Measurements on unstrained LiF (Fm-3m) find a band gap of 14.2 eV (bulk). We ran GW (G0W0 from PBEsol) on LiF (uniaxial [001] strain of +2%) and found that its computed direct gap Eg,dir is 13.41 eV.
We ran DFT (PBEsol) on tetragonal VTaNbC₃ in I4mm, no. 107 and found that its basal-plane resistivity scaling figure of merit (ρ0λ) is 6.845 10⁻¹⁶ Ω m², its (ρλ)_c is 21.26 10⁻¹⁶ Ω m², its Poisson's ratio (Voigt–Reuss–Hill average) is 0.223, its vL (polycrystal) is 7.944 km s⁻¹, its aggregate shear-wave velocity VS is 4.743 km s⁻¹ and its θD from elastic constants is 716.7 K.
When NaTl-type LiCd in Fd-3m is calculated with WC, the mean density of states in a window of roughly ±0.2 eV centred on EF is 0.326 states/eV per atom and the avg. Fermi velocity vF is 10.33 10⁵ m/s.
Experimentally, CdTe (F-43m) has a formation enthalpy of -22.1 kcal/mol (zincblende). We ran PET-OMAD-S (machine-learned potential) on CdTe and found that its ΔEf is -0.4 eV per atom.